{"formula": "unbroken Si-O bond near the SiO2-on-Si(001) interface", "case": "0.7 Å into the amorphous SiO2 from interface 1, total charge 0, reaction: Si-O + NH3 → Si-NH2 + H-O", "xc": "HISS", "remark": "one path at one site in one model; the bonds that change differ from those named; not checked against measurements", "initial-state energy relative to the isolated neutral site and gas-phase NH3 [eV]": -0.32, "energy at the top of the minimum-energy path relative to the unreacted neutral site and isolated NH3 [eV]": 2.22, "final-state energy, E_FS, with the bare neutral site and NH3 in the gas phase as the energy zero [eV]": 1.53}
{"formula": "O vacancy near the SiO2/Si0.75Ge0.25(001) interface, with Si0.75Ge0.25 strained to Si", "case": "5.7 Å into the amorphous SiO2 from interface 1, total charge 0, reaction: Si-Si + NH3 → Si-NH2 + H-Si", "xc": "HISS", "remark": "one path at one site in one model; an end point may not be fully relaxed; may include a change elsewhere in the stack; the path dips below its start; not checked against measurements", "initial-state energy relative to the isolated neutral site and gas-phase NH3 [eV]": -0.20}
{"formula": "host Si-O bond close to the interface of an amorphous La2O3 film on amorphous SiO2", "case": "2.7 Å into the amorphous SiO2 from interface 1, total charge 0, reaction: Si-O + NH3 → Si-NH2 + H-O", "xc": "HSE06 hybrid DFT", "remark": "one path at one site in one model; not checked against measurements", "initial-state energy relative to the isolated neutral site and gas-phase NH3 [eV]": -0.30, "energy at the top of the minimum-energy path relative to the unreacted neutral site and isolated NH3 [eV]": 2.28, "final-state energy, E_FS, with the bare neutral site and NH3 in the gas phase as the energy zero [eV]": -0.38}
{"formula": "regular Si-O bond near the Hf0.5Zr0.5O2(100) (orthorhombic)/SiO2 (amorphous) interface", "case": "0.6 Å into the amorphous SiO2 from interface 1, total charge 0, reaction: among the atoms of Si-O + NH3, a step that breaks Hf-O, Hf-O and N-H and forms Hf-O and O-H", "xc": "HSE06 hybrid DFT", "remark": "one path at one site in one model; not checked against measurements", "initial-state energy relative to the isolated neutral site and gas-phase NH3 [eV]": -1.39, "final-state energy, E_FS, with the bare neutral site and NH3 in the gas phase as the energy zero [eV]": 1.07}